compound & symmetry & system & functional & remark & activation energy of diffusion at a fixed vacancy concentration [eV] \\
\hline
molybdenum silicide (Mo$_3$Si) & Pm$\bar{3}$n & vacancy-mediated migration of Re, substitutional on the Mo site, paired with V_Mo & r2SCAN meta-GGA & this method missed its lab check & 2.95 \\
NbAl$_3$ intermetallic & I4/mmm & vacancy-mediated migration of Pt, substitutional on the Al site, paired with V_Al & RPBE on r2SCAN geometries & the same calculation in r2SCAN missed its lab check & 2.22 \\
TiC & Fm-3m & Rh migration by the vacancy mechanism, on C's site, paired with a vacancy of C & RPBE on r2SCAN geometries & the same calculation in r2SCAN missed its lab check & 1.88 \\
titanium nitride (TiN) & Fm$\bar{3}$m & vacancy-mediated migration of Bi, substitutional on the Ti site, paired with V_Ti & optB86b-vdW on r2SCAN geometries & the same calculation in r2SCAN missed its lab check & 3.13 \\
Ti$_3$SiC$_2$ & P6$_3$/mmc & vacancy-mediated migration of vanadium, substitutional on the Si site, paired with V_Si & optB86b-vdW on r2SCAN geometries & the same calculation in r2SCAN missed its lab check & 0.93 \\
zirconium carbide (ZrC) & Fm$\bar{3}$m & vacancy-mediated migration of Mg, substitutional on the Zr site, paired with V_Zr & r2SCAN meta-GGA & this method missed its lab check; a lower path may be missing & 3.62 \\
nickel silicide (Ni$_3$Si) & Pm$\bar{3}$m & vacancy-mediated migration of Re, substitutional on the Ni site, paired with V_Ni & r2SCAN meta-GGA & this method missed its lab check & 1.01 \\
MoC & P-6m2 & Bi migration by the vacancy mechanism, on C's site, paired with a vacancy of C & optB86b-vdW on r2SCAN geometries & the same calculation in r2SCAN missed its lab check & 3.17 \\
titanium nitride (Ti$_2$N) & P4$_2$/mnm & vacancy-mediated migration of Zr, substitutional on the Ti site, paired with V_Ti & PBEsol on r2SCAN geometries & the same calculation in r2SCAN missed its lab check & 2.21 \\
hafnium nitride (HfN) & Fm$\bar{3}$m & vacancy-mediated migration of Ga, substitutional on the Hf site, paired with V_Hf & r2SCAN meta-GGA & this method missed its lab check & 3.15 \\
zirconium silicide (ZrSi$_2$) & Cmcm & vacancy-mediated migration of Cu, on Si's site, paired with a Si vacancy, axes c < a < b & PBEsol on r2SCAN geometries & the same calculation in r2SCAN missed its lab check & 1.44 \\
Ru$_2$Al$_3$ intermetallic & I4/mmm & vacancy-mediated migration of Ta, starting from Ta_Ru + V_Ru, lowest-energy pair with Ta moved to the Al site & PBEsol on r2SCAN geometries & the same calculation in r2SCAN missed its lab check; an upper bound & 3.12 \\